Computed values

At the RPBE//rev-vdW-DF2 level, the reaction Mo(CH3NCH2)(N(CH3)2)3* → Mo(N(CH3)2)3* + CH3NCH2* on Mo/Si-terminated tetragonal MoSi2(110) (remark: this method puts whole depositions too far uphill) shows a reaction energy for separately adsorbed reactants and products of -1.26 eV.
At the RPBE//rev-vdW-DF2 level, the reaction Al(N(CH3)2)2Cl* → Al(N(CH3)2)Cl* + N(CH3)2* on Al/Cu-terminated η2-CuAl(001) (axes b < c < a) (remark: this method puts whole depositions too far uphill) shows a reaction energy for separately adsorbed reactants and products of 0.21 eV.